Task: estimate the HSE06 result for CuAlSeS (Pmc21).
Answer: calculated energy gap 2.67 eV

Task: estimate the VASP (PBE, k-mesh) result for the NV defect (q = −1) in 3C-SiC with strain components of −1%, −1% and −1%.
Answer: ZPL 0.9780 eV and Δμ_z 0.564 D

Q: What does r²SCAN+rVV10 give for Er2TeS2 (Immm) (remark: 4f moments left out)?
A: The net magnetization is 0.00 μB per atom.

Q: What does PBEsol ΔSCF give for fluoroperovskite cesium calcium fluoride?
A: The Stokes shift energy of trivalent cerium is 0.42 eV.

Q: What does our DFT code (PBEsol) give for BN: monolayer hexagonal BN with 1 B, 1 F and 1 O added, and 2 N removed, structure 7db469?
A: The total energy change from the initial state is -0.38 eV.

Task: estimate the r²SCAN result for LiHg3 (P63/mmc).
Answer: V/N 21.5 Å³ per atom

Q: What does the study of a defect (r²SCAN, against HSE06's band edges) give for substitutional Tl on the Pb site in monoclinic F6Pb2Pd (C2/m)?
A: The E_f(defect) at E_F = (E_V + E_C)/2 for the most favorable chemical potentials is 0.05 eV.

Q: What does HSE06 give for AlTeI (Pnnm)?
A: The calculated E_g (direct) is 3.06 eV.

Task: estimate the the study of doping limits (r²SCAN, against HSE06's band edges) result for monoclinic Au3Mg2O6Pa (C2/m).
Answer: p-type Fermi-level pinning energy above the valence-band maximum -1.00 eV and E_C − E_F at the n-type doping limit 1.91 eV

Task: estimate the r²SCAN+rVV10 result for rhombohedral La2LiTe5Th2 (R-3m).
Answer: E_form -1.47 eV per atom

Task: estimate the r²SCAN result for orthorhombic Pt2SbSn (Pmma).
Answer: volumetric mass density 12.74 g/cm³, formation energy ΔE_cp relative to the most competing phases 11 meV atom⁻¹, energy of cohesion 4.81 eV per atom and Fermi-level density of states 0.43 per eV per atom

Q: What does r²SCAN give for cubic Rb2ZrF6 (rubidium hexafluorozirconate) (Fm-3m)?
A: The E_form is -3.62 eV per atom.

Task: estimate the HSE06+D3 result for trigonal ClFN2Zr2 (P-3m1).
Answer: V/N 14.1 Å³ per atom

Task: estimate the HSE06 result for ThSiN (R-3m).
Answer: calculated energy gap 0.20 eV

Q: What does r²SCAN+D4 give for 1T-hafnium disulfide?
A: The E_form is -1.81 eV per atom.

Q: What does r²SCAN+rVV10 give for the (0001) surface of Li2SnCl6 (P-31m)?
A: The valence band maximum below the vacuum level is 8.44 eV.

Q: What does r²SCAN give for the (111) facet of B2 MgPd?
A: The γ_surf is 1.41 J m-2.

Q: What does G0W0@r²SCAN (with r²SCAN's spin-orbit coupling added) give for trigonal As2O6Pb (P-31m)?
A: The calculated minimum direct band gap (G0W0+SOC) is 4.94 eV and the calculated G0W0+SOC direct–fundamental gap difference is 0.43 eV.

Q: What does r²SCAN give for orthorhombic Al4Y (Cmmm)?
A: The E_form is -0.28 eV per atom.

Task: estimate the effective-mass theory with HSE06 parameters and dopant level result for InP:C ([C] = 2×10¹⁴ cm⁻³, ε = +0.6%) (remark: the next with an even envelope).
Answer: spacing to the next energy level 27.3 meV

Q: What does G0W0@r²SCAN give for trigonal As2HgO6 (P-31m) (start: r²SCAN)?
A: The smallest direct quasiparticle gap from G0W0 on top of r2SCAN is 3.92 eV and the energy difference between the lowest direct and fundamental quasiparticle gaps (G₀W₀, r²SCAN starting point) is 0.80 eV.

Task: estimate the r²SCAN result for the (101) facet of orthorhombic B2CaRu2 (Fddd).
Answer: work function Φ 3.39 eV

Q: What does VASP (PBE) give for copper deposited at 0.2 monolayers per second on the (100) face of copper at 470 K and +2% strain?
A: The E_diff (terrace) is 0.575 eV, the activation energy for step descent is 0.671 eV, the log₁₀ of the nucleation density in islands/cm² is 11.76, the fraction of the seed layer still exposed at 1 ML is 4.05 % and the fraction of atoms that exchange places with seed atoms is 0.0 %.

Task: estimate the rev-vdW-DF2 result for PdAu2TiO6 (P-1).
Answer: V/N 11.9 Å³ per atom

Task: estimate the r²SCAN+rVV10 result for orthorhombic Co3NiSrTh4 (Pmmn).
Answer: net magnetization 0.00 μB per atom

Task: estimate the RPBE result for monoclinic GaLiO4Zn2 (Pc) (compare: mixture).
Answer: RPBE equilibrium volume 12.14 Å³ per atom and ΔE_f (RPBE) -1.599 eV per atom

Task: estimate the VASP (PBEsol with hybrid band edges) result for GaAs:Be ([Be] = 10^18.45 cm⁻³, growth temperature 830 °C, anion share 0.4).
Answer: log₁₀ of the valence-band hole concentration in cm⁻³ 18.45, log10 of the compensating charge concentration in cm⁻³ 14.24 and μ − μ_sat -0.647 eV

Task: estimate the PBEsol result for MgIrGa (Pnma).
Answer: volumetric mass density 9.74 g/cm³ and Fermi-level density of states 0.39 per eV per atom

Q: What does HSE06 give for monoclinic O5OsSr (P2_1/c)?
A: The calculated energy gap is 2.59 eV.

Q: What does PBEsol interface lineup with HSE06 bulk band edges including spin-orbit coupling give for the NiSi2–Si junction (type B, doping density N = 2.5 × 10²⁰ cm⁻³)?
A: The n-type Schottky barrier height is 0.754 eV.

Task: estimate the VASP (PBEsol with hybrid band edges) result for Si, doped with 10^19.85 cm⁻³ B, grown at 900 °C.
Answer: log₁₀ of the valence-band hole concentration in cm⁻³ 19.85, acceptor binding energy 0.0274 eV, common logarithm of the solubility per cubic centimeter 19.36 and μ − μ_sat 0.232 eV

Task: estimate the GW (G0W0@r²SCAN) result for YInF6 (P-6) (start: r²SCAN).
Answer: calculated energy gap 8.96 eV